First-principles data

O vacancy with added N near the interface of orthorhombic Hf₀.₅Zr₀.₅O₂(100) on amorphous SiO₂, at a depth of 0.3 Å in orthorhombic Hf₀.₅Zr₀.₅O₂, measured from interface 1 / TASK (remark: one site in one model; a metastable level in HSE06; the passivant doesn't stay bonded at the defect; includes a wider rearrangement of the stack; its depth differs with its charge; the same calculation in HSE06 missed its lab check) / (+5/+4) charge transition level above the VBM of orthorhombic Hf₀.₅Zr₀.₅O₂ 1.50 eV
interstitial H near the interface of orthorhombic Hf0.5Zr0.5O2(100) on amorphous Al2O3, 1.4 Å into the orthorhombic Hf0.5Zr0.5O2 from interface 1, bonded to 1 O + 1 Zr at charge +1, bonded to 2 Hf + 1 Zr at charge -2 / DFT (r2SCAN) (remark: one site in one model; the same calculation in HSE06 missed its lab check) / (+1/-1) charge transition level above the VBM of orthorhombic Hf₀.₅Zr₀.₅O₂ 3.19 eV